Calculated properties

* CsHF2 (P6_3/mmc): DFT (PBEsol) static permittivity 6
* BaAu2Si (P6_3/mmc), on the lattice of BaNi2Si: DFT (PBEsol) density of states within about 0.2 eV of the Fermi level 0.423 states/eV per atom, shear modulus (Hill average) 42.79 GPa, Young's modulus (Hill average) 118.7 GPa, elastic constant C11 246.2 GPa, elastic constant C12 153.4 GPa, elastic constant C13 154.3 GPa
* In4AlP4As (R3m), -1% biaxial strain in the (11-20) plane: GFN1-xTB (tight binding) volume 25 Å³/atom
* Y2C3N6 (C2/m), +2.4% biaxial strain in the (001) plane: r2SCAN meta-GGA (remark: doubtful) hole mass (harmonic mean over directions) 1.564 m_e
* Cd4SnSe5 (I4/mmm): DFT (PBEsol) volume 23 Å³/atom
* CaS2 (Pna2_1): DFT (PBEsol) hole mass (harmonic mean over directions) 0.652 m_e
* pyrite-type NiF2, spins parallel: PBEsol+SOC largest spin moment on one atom 1.691 μB, largest orbital moment on one atom, in size 0.170 μB; vs expt.: NiF2 (tetragonal, P42/mnm): ordered moment = 2 μB (for Ni, 23 K)
* AgAuCu3In (P3m1): HSE06 hybrid DFT calculated band gap 0.0 eV
* C10H8N2S (P-1), at 3 GPa: rVV10 (remark: without LO-TO splitting) top optical phonon 3175 cm-1
* Mg2CdO3 (P2/m): r2SCAN meta-GGA energy of formation -2.3 eV/atom
* Cs6TaNbS8 (P-43m): r2SCAN meta-GGA volume 38 Å³/atom
* TiCoNiZn (F-43m): PBEsol+DMFT largest lasting moment of a d shell in the paramagnet 0.343 μB, largest instantaneous moment of a d shell 1.629 μB, mass enhancement of the quasiparticles 1.463
* Ti4Mn2Rh4Au2Al3Ga (Fmm2), +3% uniaxial strain along [010], other dimensions held: HSEsol density of states within about 0.4 eV of the Fermi level 0.266 states/eV per atom
* TaMoN (P4/nmm), +2% uniaxial strain along [001]: r2SCAN meta-GGA density of states within about 0.2 eV of the Fermi level 0.250 states/eV per atom, energy relative to the unstrained cell 6.126 meV/atom, uniaxial stress, positive in tension 8.054 GPa
* LaTa3O9 (Pnma): r2SCAN meta-GGA energy of formation -3.3 eV/atom
* Pt2In (P6_3/mmc): HSE06 hybrid DFT density of states within about 0.2 eV of the Fermi level 0.204 states/eV per atom
* ZnCd5S2Te4 (P3m1): PET-OMat-S (machine-learned potential) volume 32 Å³/atom
* hemusite (Cu6SnMoS8), +5.4% shear strain between [110] and [001]: GLLB-SC calculated band gap 1.4 eV
* Zr3TiO (Pm-3m): DFT (PBEsol) density of states within about 0.2 eV of the Fermi level 0.840 states/eV per atom
* Nb3Cr (P4/mmm): HSE06 hybrid DFT volume 16 Å³/atom
* Cu6MgGe (Amm2): DFT (PBEsol) energy of formation 0.0 eV/atom
* Mg2CoSn (P63/mmc): HSE06 hybrid DFT calculated band gap 0.0 eV
* Ta2Ni7 (C2/m): DFT-LDA density of states within about 0.2 eV of the Fermi level 0.700 states/eV per atom
* GdLaO3 (P63/mmc): PBEsol+SOC net moment 1.4 μB/atom
* Rb3TaS4 (I-43m), on the lattice of Rb3TaSe4: optB86b-vdW mean electron mass 0.90 m_e
* Al7P2AsSb4 (R3m): PET-MAD-S 1.6 (machine-learned potential) energy of formation -0.4 eV/atom
* AlSnO3 (P-31m): DD-r2SCANH calculated smallest direct gap 4.512 eV
* InSbS3Se (P1): PET-OMat-S (machine-learned potential) bulk modulus 10 GPa
* cubic HgTe (F-43m), -3% biaxial strain in the (110) plane: LAK energy relative to the unstrained cell 13.03 meV/atom, mean in-plane stress, positive in tension -1.848 GPa
* Li2MnSiSe4 (I-42m), +2.25% biaxial strain in the (001) plane, other dimensions held: PBEsol+DMFT largest lasting moment of a d shell in the paramagnet 4.847 μB, largest instantaneous moment of a d shell 4.863 μB
* Ba2Y2O5 (P2_1/c), on the lattice of Ba2Bi2O5: DFT (PBEsol) (remark: doubtful: a control may not isolate what it is meant to, or may not be quite as described) median energy of the optical transitions 7.377 eV
* BeAl2P2 (P6_3/mmc): r2SCAN meta-GGA (remark: doubtful: the cell is unstable against strain in DFT) elastic constant C11 8.04 GPa, elastic constant C12 198.8 GPa, elastic constant C13 33.07 GPa, elastic constant C33 198.0 GPa, elastic constant C44 9.51 GPa